{"formula": "S on O's site near the interface of amorphous Al2O3 on monolayer MoS2", "case": "1.0 Å into the amorphous Al2O3 from interface 1, at a site bonded to 3 Al", "xc": "HSE06+D3(BJ)", "remark": "one site in one model; a metastable level; includes a wider rearrangement of the stack; not converged with the cell's size; this method missed its lab check", "transition level above valence band of monolayer MoS2 (+2/+1) [eV]": 0.88, "transition level below conduction band of monolayer MoS2 (+2/+1) [eV]": 1.24, "transition level above valence band of amorphous Al2O3 (+2/+1) [eV]": 1.46, "transition level below conduction band of amorphous Al2O3 (+2/+1) [eV]": 3.97, "transition level above valence band of monolayer MoS2 (+1/0) [eV]": 0.48, "transition level below conduction band of monolayer MoS2 (+1/0) [eV]": 1.64}
{"formula": "dangling bond on an O atom bonded to three Hf, near the interface between amorphous HfO2 and 1L MoS2", "case": "1.5 Å into the amorphous HfO2 from interface 2", "xc": "TASK", "remark": "one site in one model; a metastable level in HSE06; the defect moves or rebonds away from this site; the same calculation in HSE06 missed its lab check", "transition level above valence band of monolayer MoS2 (+1/0) [eV]": 0.35}
{"formula": "S vacancy near the a-SiO2/monolayer-MoS2 interface", "case": "1.5 Å into the monolayer MoS2 from interface 1", "xc": "HISS", "remark": "one site in one model; includes a wider rearrangement of the stack; a broken-symmetry spin state; the same calculation in HSE06 missed its lab check", "transition level above valence band of monolayer MoS2 (0/-1) [eV]": 1.18}